Simulation summary

* Bi<sub>3</sub>V<sub>3</sub>N<sub>8</sub> in Pm: r²SCAN+D3(BJ) mean electron mass 0.85 m_e
* lithium lead triiodide in Pm-3m: r2SCAN mean electron mass 0.18 m_e